DFT results

solid SbI3, molecular crystal, space group R-3, 2 formula units per primitive cell by rev-vdW-DF2 (remark: the crystal's bond lengths may be wrong, to judge by measurements) -> average Sb–I bond length 3.030 Å, shortest I···Sb contact between neighbouring molecules 3.07 Å, shortest Sb···Sb contact between neighboring molecules 4.31 Å, shortest I···I contact between neighboring molecules 4.17 Å